ordered MoS<sub>1.5</sub>Se<sub>0.5</sub> (P3m1), +1% uniaxial strain along [1-100] by PBE+D3(BJ) → volume 18 Å³/atom